First-principles data

formula & case & functional & remark & result \\
\hline
fluorinated In2O3(111) surface of the bixbyite phase at a F coverage of 3.4 nm⁻² & ligand transfer F* + Ga(NMe2)3 → NMe2* + GaF(NMe2)2, which hands NMe2 to a top In atom (originally bonded to 3 O and 3 F), 1.78 nm² cell & rev-vdW-DF2//r2SCAN+rVV10 & r2SCAN+rVV10 missed its lab check on barriers; a higher saddle may lie on the way; its electronic state is in doubt; the product has a lower form; the reagent may bind far more strongly at the surface's O & max_(i<j) (Ej − Ei) along the reaction path, including desorption 3.46 eV \\
β-Si3N4(0001) with 6.0 NH2 and 6.0 NH per nm² & band of the bend of SiH bonded to two Cl and N (mixed with the bend of NH bonded to two Si; the higher in wavenumber of 2 such; one mode per cell) at the reacting site after the step N-H* + SiHCl3 → N-SiHCl2* + HCl, 1.5 nm² cell & PBEsol & not checked against measurements; the product may have lower forms & integrated IR absorption intensity per cell, polarised along the surface normal 38 km/mol \\